## AgCuIn₂Bi₂ (space group F222, #22)
HSE06 hybrid DFT results
remark: doubtful: it relaxed to a cell whose proportions differ from the given one's by over 8%
lowest optical phonon at the zone centre (negative if imaginary): 40.77 cm⁻¹

## GdVO4 (space group P4/nbm)
HISS results
lowest optical phonon at the zone centre (negative if imaginary): 108.5 cm⁻¹